Compound & Space group & Theory & Result \\
\hline
BaSrHfZrO6 & P2_1 & r²SCAN & O 2p PDOS per atom integrated over occupied states 5.1; normalized first moment of the occupied O 2p projected density of states about the VBM -1.65 eV \\
Zr2Rh4Ir2B & I4/mmm & r²SCAN & B 2p PDOS per atom integrated over occupied states 2.5; barycentre of the filled part of the B 2p band referenced to the Fermi energy -5.27 eV \\